Simulation summary

Within HSE03, Pt3In [I4/mmm, no. 139] (+1.6% uniaxial strain along [110]) is found to have a N(E) within ~0.2 eV of E_F of 0.627 states/eV per atom, a mean Fermi speed of 4.512 10⁵ m/s, a strain energy of 1.483 meV atom⁻¹ and an applied uniaxial stress (σ > 0 for tension) of 1.531 GPa.